Calculated properties

Within HISS, an O vacancy near the interface of amorphous Al2O3 on amorphous In3GaZn2O8 (3.9 Å into the amorphous In3GaZn2O8 from interface 1, at a site bonded to 1 Ga + 2 In + 1 Zn, Fermi level at the VBM of amorphous In3GaZn2O8, against O2 molecules) (remark: one site in one model; not converged with the cell's size; not checked against measurements) is found to have a formation energy (charge 0) of 3.63 eV.